Computed values

DFT (r2SCAN) gives beryllium on the gallium site complexed with silicon on the indium site in CuAu-I ordered As2GaIn (In and Ga in alternate (001) planes (the real alloy is mostly random), charge 0, C1 symmetry, local vibrational mode: the 6th highest of 6) an angle between the c axis and the displacement of the defect Si atom of 87 deg. DFT (r2SCAN) gives aluminum on the germanium site complexed with nitrogen on the oxygen site in alpha-quartz GeO2 (charge +1, C1 symmetry, local vibrational mode: the 4th highest of 5 found about its light atoms, in a phonon gap) an angle between the c axis and the displacement of the defect N atom of 80 deg. DFT (r2SCAN) gives In on Ga's site next to Li on Ga's site in wurtzite GaN (space group P63mc) (charge -2, Cs symmetry, local vibrational mode: the 9th highest of 9, in a phonon gap) an angle between the c axis and the displacement of the defect Li atom of 7 deg.